First-principles data

With r²SCAN, initial state alone, we obtain for ordered Mg$_{0.4}$Cd$_{0.2}$Zn$_{0.4}$Se (space group Imm2) (element: Zn) an average Zn 2p3/2 binding energy in the initial-state approximation of 1019.86 eV and a maximum Zn 2p3/2 BE difference between sites (initial-state estimate) of 0.00 eV.